DFT results

The reaction C5H13O2Si* → C3H7* + C2H6O2Si* at a full inhibitor layer of trimethoxy(propyl)silane (bound by Si(nPr)(OMe)3 → SiC5H13O2* + CH3O*; 1.7 per nm²) on clean (100) surface of TiN (slab cell with a surface area of 1.78 nm²) was studied in r2SCAN+rVV10 (remark: an unconfirmed saddle; the saddle may be that of another motion), where its Bader charge of the reacting Ti atom at the transition state equals 1.90 e, its Bader charge of the reacting Si atom at the transition state equals 1.77 e and its Bader charge of the reacting C atom at the transition state equals -0.38 e.